- acetylacetone (enol) adsorbed on a free monolayer of MoS2, adsorbed without dissociation, 0.72/nm²: r2SCAN+rVV10 (remark: not checked against measurements) adsorption energy E_ads (negative = exothermic) -0.54 eV
- alpha-quartz O2Si, defect pair of Ge incorporated on the Si sublattice and a vacancy on the Si sublattice, charge 0, atom: Si with 4 O at 1.62 to 1.65 Å, 3.6 Å from the defect: HSE06 ΔSCF on r2SCAN geometries (remark: such values missed their lab check; the frozen core may make Si's shifts 10 to 20% too large) Si 2p core-level shift (CLS) referenced to the ideal bulk crystal 0.34 eV
- 4H-SiC (P63mc), Cl on C's site next to a vacancy of Si, 4H polytype, charge +1, spin 1, on the hexagonal site of Si and the quasi-cubic site of C, about Cs symmetry, nucleus: Si with 4 C at 1.82 to 1.91 Å, 4.52 Å from the atom with the most spin: HSE06 (remark: the isotropic part lacks core polarization) A_iso(²⁹Si) 10.3 MHz, anisotropic part b of the silicon-29 hyperfine interaction (where A∥ = a + 2b) -0.80 MHz
- a free-standing (001) film of 6 cation layers cut from monoclinic (P21/c) ZrO2, with 1 HCl taken up on each face per 27 Å² cell: r2SCAN+rVV10 (remark: not checked against measurements) surface stress along the 5.13 Å cell edge (tensile positive) 0.91 N/m, surface stress σ_s perpendicular to the 5.13 Å cell vector (negative if compressive) -1.83 N/m, magnitude of the surface stress f_xy (x along the 5.13 Å cell edge) 1.65 N/m
- gas-phase unimolecular decomposition of the GeH2Cl cation to GeHCl + H⁺: ωB97M-V//ωB97X-D3(BJ) (remark: not checked against measurements) fragmentation energy at 0 K 7.35 eV
- free-standing (111) slab of monoclinic (P21/c) Hf0.5Zr0.5O2 with 5 cation layers, alternating Hf and Zr planes, 2 O replaced by NH per 49 Å² cell on each surface: r2SCAN on r2SCAN+rVV10 geometries (remark: not checked against measurements) E_surf (mean of both faces, relative to the crystal and free NH3 and H2O at 0 K) 2.06 J/m2, ΔE vs. bulk m-phase (P21/c) and free NH3 and H2O at 0 K 630.7 meV per cation, energy of reaction of the bare film with NH3 to release H2O, per O replaced by NH (exothermic if negative) 0.997 eV
- CH2I⁺ formation from gaseous CH3I⁺ by neutral loss of H: ωB97M-V//ωB97X-D3(BJ) (remark: not checked against measurements) fragmentation energy at 0 K 3.34 eV
- gas-phase addition MoO2(acac)2 + SiH4 → MoH(O)(SiH3O)(acac)2, acac: acetylacetonate: PW6B95-D3(BJ)//ωB97X-D3(BJ) (remark: not checked against measurements) enthalpy of reaction at 298 K -15.9 kJ mol⁻¹
- Zr-doped CaTiO3 perovskite (6 Zr replacing Ti per 8 f.u.), one quasirandom arrangement, vanishing stress tensor, sp. gr. P21: r2SCAN+rVV10 (remark: not checked against measurements) Δr_max(O) from the ideal site 0.71 angstrom
- reaction Al(EtCp)(CH3)* → Al(EtCp)* + CH3* on Al/Ir-terminated IrAl(110): optB88-vdW//rev-vdW-DF2 (remark: the same calculation in rev-vdW-DF2 missed its lab check; close to its periodic image, so may depend on the cell's size; a lower path, on which other bonds change too, may exist; a much lower path may exist) activation energy from the adsorbed reactant 1.87 eV
- layered hexagonal (held flat) GaN, clamped to the wurtzite phase's (0001) plane at 0% biaxial strain: HSE06 on r2SCAN+rVV10 geometries (remark: this method missed its lab check) theoretical electronic band gap 3.31 eV
- ZrCl4 adsorbed on bare Si(100), with buckled dimers (p(2×2)), coverage 0.85 per nm², intact: HSE06-D3//r2SCAN+rVV10 (remark: the same calculation in r2SCAN+rVV10 missed its lab check; partly dissociated, with a bond stretched by over 18%; at best metastable, as a reacted form is lower in r2SCAN+rVV10) adsorption energy E_ads (negative = exothermic) -1.94 eV
- gaseous HfPhCl3, name: trichloro(phenyl)hafnium: ωB97M-V//ωB97X-D3(BJ) carbon 2p content of the orbital vacated by vertical electron removal 93 %, RMS radius of the vertically ionized orbital 2.0 angstrom
- pristine RuAl(110), Si atom (in SiH2; bonded to 2 H, and to 2 Ru of the surface) of reacted SiH4 (split into SiH2 (on Ru) and 2 × H (on Ru)), adsorbed at a surface density of 1.00 × 10¹⁴ per cm²: r2SCAN on r2SCAN+rVV10 geometries (remark: other products may be lower) Bader effective charge of silicon in the ground state 1.61 e, atoms-in-molecules (AIM) charge on Si with the core vacancy present and its charge counted 0.54 e, increase in the adsorbate's Bader electron population with the core hole (an overestimate of the charge transfer) 1.46
- tetragonal (P42/nmc) Hf0.5Zr0.5O2 with Si on 6.25% of the cation sites, clamped to the polar phase's (001) plane at -3% biaxial strain, in its own lowest orientation, one quasi-random Hf15Zr15Si2O64 cell: r2SCAN+rVV10 (remark: the tetragonal cell is distorted, and is tetragonal only on average) mass density 8.095 g/cm^3, effective frequency of the polar lattice vibrations 279 cm^-1
- InGaZnO4 in the amorphous phase, In atom (bonded to 6 O at 2.13 to 2.27 Å), non-defective cell, melt-quench realization 5: HSE06 on r2SCAN geometries (remark: such values missed their lab check, which had only other elements; a learned potential made the glass; the sign means little, as η is near 1) quadrupole coupling constant C_Q of ¹¹⁵In 103 MHz
- Au (Fm-3m), interstitial H, in the lowest form on its migration path: r²SCAN (remark: the same calculation in PBEsol missed its lab check) Ω_rel 4.7 Å³
- SiH4 on clean NiSi(010) (Pnma setting, b the shortest axis), adsorbed without dissociation, 0.89/nm²: RPA@PBEsol//r2SCAN+rVV10 (remark: not checked against measurements; the thin slab distorts; the surface is metastable, as it has a lower form; at best metastable, as a reacted form is lower in r2SCAN+rVV10) adsorption energy E_ads (negative = exothermic) -0.46 eV
- Al3Ru2 (I4/mmm), V_Ru–O complex, nearest neighbors of O: 5 Al: r²SCAN O Bader charge -1.87 e, volume of the O atom's Bader basin 12.6 Å³
- the reactant complex of the gas-phase ligand exchange MoO2F2 + Al(CH3)3 → MoO2(CH3)F + Al(CH3)2F, singlet: ωB97M-V//ωB97X-D3(BJ) (remark: not checked against measurements) H_rel (298 K, separated reactants as zero) -52.5 kJ mol⁻¹
- β-Ga2O3 (C2/m), Ti on Ga's site next to interstitial O, in its lowest form at each charge: DD-r2SCAN (remark: not checked against measurements) lowest diagonal component of the elastic dipole tensor in its principal axes, for charge state +1 and a Fermi level at the valence band edge (positive if it swells the crystal) 7.0 eV, median eigenvalue of P_ij for q = +1 and E_F = E_v (positive = lattice expansion) 9.9 eV, most positive principal value of the elastic dipole tensor for charge state +1, Fermi level pinned at the VBM (positive for an expansive defect) 13.4 eV
- monoclinic HfO2 (P21/c), S on O's site, on the O site with 3 Hf neighbours at a mean 2.08 Å, net spin 1 μB at charge +5 and 0 μB at charge +4: r²SCAN (remark: it has rearranged away from the named sites; one charge is never the lowest (negative U); the same atoms are lower as another defect; an unsure charge correction; one charge would lose its carrier to a band; the host also self-traps holes; from an extrapolated curve; such barriers missed their lab check, and real ones can be far lower) Marcus barrier height for hole trapping at the defect with charge +4 0.46 eV
- the a fault with a vector of about [0.58 -0.66 0.5], which began as the Rh-rich antiphase boundary on (2 1 0) with displacement vector 1/2[1 -1 1] in CsCl-type RhAl: GGA-PBEsol (remark: not checked against measurements; it slid to another displacement vector as it relaxed) anti-phase boundary energy with μ_Al set to that of elemental aluminum 2.681 J/m2
- CoSi2(111) (bare, Si-Co-Si termination), C atom (in CH3Al; bonded to 3 H and Al) of reacted AlMe3 (split into CH3Al (on Co and Si) and 2 × CH3 (on Si)), adsorbed at a surface density of 0.91 × 10¹⁴ per cm²: PBEsol ΔSCF on r2SCAN+rVV10 geometries (remark: not checked against measurements; other products may be lower) C 1s core-level shift (CLS) referenced to C coordinated by 3 H and Al in the free AlMe3 molecule, aligned to the vacuum level by adding the adsorbate-free surface's work function -1.11 eV
- Ru (0001), bare, reaction Ru(tmm)(CO)3 → Ru(tmm)(CO)3* (between the inhibitors; Ru(tmm)(CO)3 = tricarbonyl(trimethylenemethane)ruthenium) at a full inhibitor layer of (dimethylamino)trimethylsilane (bound by SiMe3(NMe2) → SiC5H14N* + ½ H2; 1.9 per nm²), 1.57 nm² supercell, gas pressure 10 Pa: transition-state theory on optB88-vdW//r2SCAN+rVV10 (remark: not checked against measurements; from a constrained structure, not a true saddle; the inhibitors move aside, over an unknown barrier; the top may be a constrained point on the way into the layer; with estimated vibrations) log10[k(250 °C)/s⁻¹] for the adsorbed precursor state reacting 1.0
- WNi4 (I4/m), r2SCAN structure: HSE06 ballistic conductance per unit area across the (001) plane 0.799 ×10¹⁵ S/m², ballistic conductance per unit area across the (100) plane 0.515 ×10¹⁵ S/m², ballistic conductance per unit area across the (110) plane 0.517 ×10¹⁵ S/m², ballistic conductance per unit area across the (101) plane 0.745 ×10¹⁵ S/m², ballistic conductance per unit area across the (111) plane 0.715 ×10¹⁵ S/m²
- amorphous oxide with a metal composition of In:Ga:Zn = 2:1:3, O atom (bonded to 2 In, 1 Ga and 1 Zn at 1.96 to 2.41 Å), non-defective cell, melt-quench realization 1: HSE06 on r2SCAN geometries (remark: such values missed their lab check; a learned potential made the glass; the sign means little, as η is near 1) NQCC C_Q for ¹⁷O 1.75 MHz
- amorphous In-Zn mixed oxide with a molar In-to-Zn ratio of 1:1, H atom (neighbours Zn at 1.71 Å (which has 4 O), In at 2.09 Å (5 O); nearest O at 2.23 and 2.47 Å) with the most spin in its sphere at interstitial H (charge 0; as H on metal; nearest metals Zn at 1.7 Å, In at 2.1 Å, Zn at 2.4 Å, Zn at 2.9 Å and In at 3.0 Å): LAK on r2SCAN geometries (remark: a learned potential made the glass; the structure isn't a minimum in HSE06; this form is never the stable one in HSE06) s-projected atomic spin population (PAW sphere) 0.189 electrons
- one H2 molecule on free-standing monolayer h-BN with a four-atom hole (one N and its three neighbours) whose 6 rim atoms each carry one H: r2SCAN+rVV10 ZPE corr. at the pass-through TS vs. free gas 0.112 eV
- In2O3 in the amorphous phase, O atom (bonded to 3 In; 3.39 Å from the defect) at an O vacancy (charge 0; the missing O was bonded to 3 In; nearest metals In at 1.7 Å, In at 2.0 Å, In at 2.6 Å, In at 3.8 Å and In at 3.8 Å): HSE06 on r2SCAN geometries (remark: such values missed their lab check; a learned potential made the glass; it may ionize in a larger cell) NQCC C_Q for ¹⁷O 3.33 MHz
- amorphous oxide with a metal composition of In:Ga:Zn = 4:2:3, In atom (bonded to 4 O; 3.91 Å from the defect) at interstitial H (charge -1; as a hydroxyl; nearest metals Zn at 2.4 Å, Zn at 2.6 Å, Ga at 2.7 Å, In at 2.8 Å and In at 2.8 Å): r²SCAN (remark: such values missed their lab check, which had only other elements; a learned potential made the glass; metals trap two of the electrons, and in HSE06 such forms are almost never as stable as charge +1) quadrupole coupling constant C_Q of ¹¹⁵In -300 MHz, η_Q 0.84
- amorphous Si46N32C26H28 (SiCN:H, [H] = 21 at.%), one NH3 molecule, one cell's permeation bottleneck, inside a 7 Si/5 C/2 N ring, center 1.05 Å from the nearest original glass atom position, tightest contact 1.61 Å from H to H: transition-state theory on r2SCAN+rVV10 (remark: not checked against measurements; the glass is a bond-switching model; for the intact gas, which may also react with the glass; one of the path's saddles is unconfirmed, so the barrier may be too low; a lower path may be missing; uncertain by an order of magnitude or more; a real film may be far more permeable) log10(P in mol/m/s/Pa) for the given cell, dilute-gas regime, 200 °C -44.1, log10(P in mol/m/s/Pa) for the given cell, dilute-gas regime, 400 °C -35.7